First-principles data

According to rev-vdW-DF2, the transition state for diffusion of P into the Si-terminated C49-TiSi2(021) surface (axes a < c < b, 1.2 P atoms/nm², between its most stable site up to 2.37 Å deep and that 2.37 to 4.73 Å deep) (remark: the real surface would probably be partly covered by its own adatoms; the saddle leads to a state with a displaced host atom) has a largest atomic displacement in the host lattice of 0.57 Å and a host strain energy E_strain of 3.03 eV.